First-principles data

SCAN predicts that a neutral Cd interstitial (Cd(i)) in CdZn2Se3 (space group I-4m2, No. 119) (30-atom supercell, referenced to the pure elements) (remark: doubtful: it includes the strain energy of another functional's geometry) has an energy of formation of 2.7 eV.
HSE06+D3(BJ) predicts that a neutral Se interstitial (Se(i)) in ZrSn3S7Se (space group P1, No. 1) (24-atom supercell, referenced to the pure elements) (remark: doubtful: it includes the strain energy of another functional's geometry) has an energy of formation of 0.7 eV.
r²SCAN predicts that a neutral Ti monovacancy (V(Ti)) in MnB2TiO6 (space group R-3, No. 148) (40-atom supercell, referenced to the pure elements) has an energy of formation of 9.7 eV.
r²SCAN predicts that a neutral Sr monovacancy (V(Sr)) in SrCoSi (space group P4/nmm, No. 129) (24-atom supercell, referenced to the pure elements) has an energy of formation of 2.5 eV.